{"compound": "orthorhombic RuPd₂Co₃Si₃", "space_group": "#38", "method": "MACE-MPA-0 (machine-learned potential)", "volume [Å³ per atom]": 12.3}
{"compound": "orthorhombic Rb₂Au₂Ti₂PN₃", "space_group": "#42", "method": "r2SCAN0", "calculated smallest direct gap [eV]": 2.038}
{"compound": "rhombohedral Sn₂GePb", "space_group": "#160", "method": "DFT-PBE", "formation energy [eV per atom]": 0.12}
{"compound": "tetragonal BaNi₈As₄", "space_group": "#87", "method": "DFT-PBE", "formation energy [eV per atom]": -0.43}
{"compound": "A15 V3As", "space_group": "Pm-3n", "system": "+1.5% biaxial strain in the (110) plane, other dimensions held", "method": "DFT-r2SCAN", "lowest optical phonon at the zone centre (negative if imaginary) [cm⁻¹]": 144.8}
{"compound": "orthorhombic TiTaSiGe", "space_group": "#47", "method": "DFT-PBEsol", "volume [Å³ per atom]": 15.5}
{"compound": "ilmenite-type calcium tin oxide", "method": "optB88-vdW", "electron effective mass [electron masses]": 0.39}
{"compound": "tetragonal KBiTi₂Se₆", "space_group": "#123", "method": "DFT-PBE", "density [g/cm³]": 5.280, "mean distance to the nearest neighbour [Å]": 2.694, "lattice constant a [Å]": 5.146, "lattice constant c [Å]": 9.710, "mean distance from the Ti site to its 6 nearest neighbours [Å]": 2.546}